According to PET-MAD-S 1.6 (machine-learned potential), triclinic NbSc9Ge6 (P1) (middle pair) has an interaction energy of the pair (negative for attraction) of 0.166 eV.

At the PBE0 level, triclinic ReGe5N6O3 (P1) (middle pair) (remark: doubtful: it includes the strain energy of another functional's geometry) shows an interaction energy of the pair (negative for attraction) of -0.243 eV.